HgCd2Mg3S6 in C2/m, #12 by r²SCAN (remark: doubtful: it includes the strain energy of another functional's geometry) -> energy of mixing from MgHgS2 and MgCdS2 in the R-3m structure -1.883 meV/atom